r2SCAN+rVV10 gives TmErRb2Se4 (#10) (remark: 4f levels left out) an E_hull of 0.0 meV atom⁻¹ and a density ρ of 5.83 g/cc.
r2SCAN meta-GGA gives Ti4SiAsN2 (P-6m2) an electric field gradient V_zz at N of -0.09 ×10²¹ V/m², a η_Q(N) of 0.00, a size of the N NMR quadrupolar coupling C_Q of 0.045 MHz and a frequency of the uppermost N NQR line of 0.034 MHz.
r2SCAN meta-GGA predicts that Ta4AlC2S (P-6m2) has a CIELAB lightness L* of 77, an a* value of 6, a b* (CIELAB color) of 8 and a chroma (C*_ab) of 10.
r2SCAN meta-GGA gives Ru2SrBa3O9 (#15) a CBM effective mass of 4.10 mₑ.
r2SCAN+rVV10 predicts that Ag2Te (P4212) has a density ρ of 7.51 g/cc. Measurements on Ag2Te (orthorhombic) find a density of 8.4 g/cm³ (298 K).
r2SCAN+U gives Cu2Fe3Sb(PO4)6 (P1) a number of 5p electrons per antimony atom in filled states of 1.1, a normalized first moment of the occupied Sb 5p projected density of states about the VBM of -7.23 eV, a number of 3p electrons per phosphorus atom in filled states of 1.0, a normalized first moment of the occupied P 3p projected density of states about the VBM of -5.33 eV, a number of 2p electrons per oxygen atom in filled states of 5.1 and a normalized first moment of the occupied O 2p projected density of states about the VBM of -3.13 eV.
r2SCAN shifted to the HSE06 gap + spin-orbit coupling predicts that V2PbSr2O8 (#160) has a refractive index in the long-wavelength limit of 2.12, an electronic part of the relative permittivity (ε_el) of 4.48, a refractive index at a wavelength of 589 nm of 2.18, a long-wavelength refractive-index anisotropy of 0.030, a birefringence value (Δn) at λ = 589 nm of 0.030 and a ν_d of 23.
r2SCAN meta-GGA predicts that ordered Hf0.5Zr0.5Fe2 (#216) has a plasma frequency of 3.87 eV, an RMS Fermi velocity of 3.93 ×10⁵ m/s, a ρ_0λ product of 13.6 ×10⁻¹⁶ Ω m² and a transport spin polarization of 20 %.
r2SCAN meta-GGA gives Ga2RhBa (#59) an average atomic basin volume of barium from Bader analysis of 29.6 Å^3, an average atomic basin volume of rhodium from Bader analysis of 25.8 Å^3 and an average atomic basin volume of gallium from Bader analysis of 19.6 Å^3.
r2SCAN+U shifted to the HSE06 gap gives Cu2Mn3CrP6O24 (#1) a principal index of refraction at λ = 589 nm with vibration direction 8° from c of 2.14, a refractive index at 589 nm nearly parallel to a* of 2.33 and a n(589 nm) at 29° from the b axis of 2.43.
r2SCAN+rVV10 gives MgNa2Po2 (#72) a hole eff. mass (c direction) of 0.55 mₑ, a hole effective mass along b of 0.78 mₑ and a hole effective mass along a of 2.7 mₑ.
r2SCAN meta-GGA gives MoAg2O4 (#8) a nearest-neighbour Mo–O distance of 1.77 Å and a nearest-neighbour Ag–O distance of 2.30 Å.